{"formula": "InSbSeTe2", "case": "2D form, lattice fixed to that of BiSbSeTe2", "xc": "TPSS", "calculated energy band gap [eV]": 0.17}
{"formula": "Cs3Cr2F9", "sg": "#194", "xc": "PBE+U", "volume [Å^3/atom]": 19.7}
{"formula": "WMoS2Se2", "sg": "#6", "case": "(001) biaxial strain, ε = +3%", "xc": "vdW-DF-cx", "average electron effective mass [m_0]": 0.43}
{"formula": "fcc Fe", "sg": "Fm-3m", "lab value": "bulk modulus = 127 GPa (fcc, zero-pressure term of linear pressure fit, synchrotron X-ray diffraction)", "xc": "PET-OMat-S (machine-learned potential)", "remark": "not the ground state", "B0 [GPa]": 106}
{"formula": "Tm3Eu2Pt3", "sg": "#193", "xc": "PBE+U", "E_form [eV atom⁻¹]": -0.85}
{"formula": "LuGe2TaO6", "sg": "P4/mmm", "xc": "PBE", "remark": "doubtful: it includes the strain energy of another functional's geometry", "E_form [eV atom⁻¹]": -1.83}
{"formula": "Ti3V3GeSi2", "sg": "P-6", "xc": "PBEsol", "E_form [eV atom⁻¹]": -0.62}
{"formula": "ScYAl2O6", "sg": "#44", "xc": "HSE06", "calculated energy band gap [eV]": 5.57}
{"formula": "WNi2Al", "sg": "#225", "xc": "EAM (force field)", "B0 [GPa]": 151}
{"formula": "Ga3AlB2N6", "sg": "#8", "xc": "rev-vdW-DF2", "E_form [eV atom⁻¹]": -0.57}
{"formula": "W2MoSi6", "sg": "#21", "case": "+1% equibiaxial strain in (001), other strain components zero", "xc": "PET-OMAD-S+D3(BJ) (machine-learned potential)", "frequency of the lowest Γ-point optical mode (negative values denote imaginary frequencies) [1/cm]": 148.2}
{"formula": "SeTiO4", "sg": "#65", "xc": "PBEsol", "volumetric mass density [g cm⁻³]": 4.835, "⟨dNN⟩ [Å]": 1.974, "lattice parameter a [Å]": 6.563, "b-axis length [Å]": 6.611, "c-axis lattice parameter [Å]": 3.021, "average distance from the Se site to its 6 nearest neighbors [Å]": 2.021}
{"formula": "InGaAlSb3", "sg": "#44", "xc": "PBEsol", "volume [Å^3/atom]": 30.8}
{"formula": "CdZnSSe", "sg": "#156", "case": "(11-20) biaxial strain, ε = -1.5%", "xc": "PBE", "volume [Å^3/atom]": 24.6}
{"formula": "SnGe5N8", "sg": "#6", "case": "(001) biaxial strain, ε = -3.6%", "xc": "r2SCAN", "volume [Å^3/atom]": 12.4}
{"formula": "GaLuO3", "sg": "R-3", "xc": "SevenNet-0 (machine-learned potential)", "remark": "without LO-TO splitting", "highest optical phonon frequency at Γ [1/cm]": 626}
{"formula": "Bi2FeAlO6", "sg": "#146", "case": "(0001) biaxial strain, ε = +2%", "xc": "r2SCAN", "remark": "not the ground state", "largest single-site spin moment (m_max) [Bohr magnetons]": 4.098, "mean in-plane stress σ∥ (positive = tensile) [GPa]": 6.654}
{"formula": "In3GaAl2Sb6", "sg": "#8", "case": "uniaxial [100] strain of -1.2%", "xc": "SevenNet-l3i5+D3(BJ) (machine-learned potential)", "strain energy [meV/atom]": 0.641, "longitudinal stress in uniaxial tension (+) or compression (−) [GPa]": -0.538}
{"formula": "BaSrZrSnO6", "sg": "#216", "xc": "SCAN", "calculated direct band gap [eV]": 5.007}
{"formula": "BaSrTi2O6", "sg": "P4mm", "xc": "PBEsol", "volume [Å^3/atom]": 12.3}
{"formula": "HfMo2N3", "sg": "#187", "xc": "PBE", "lattice parameter a [Å]": 2.939, "c-axis lattice parameter [Å]": 17.17, "volumetric mass density [g cm⁻³]": 10.66, "⟨dNN⟩ [Å]": 2.214, "shortest center-to-vertex distance in the Mo coordination polyhedron [Å]": 2.196, "maximum distance from Mo to its first-shell neighbors [Å]": 2.207}
{"formula": "GeSi7", "sg": "#215", "xc": "PBE", "lattice parameter a [Å]": 5.508, "volumetric mass density [g cm⁻³]": 2.675, "⟨dNN⟩ [Å]": 2.380}
{"formula": "InGa2N3", "sg": "#8", "xc": "HSE06@PBE", "calculated energy band gap [eV]": 1.76}
{"formula": "CaMn2As2", "sg": "P-3m1", "xc": "revPBE", "largest single-site spin moment (m_max) [Bohr magnetons]": 3.582}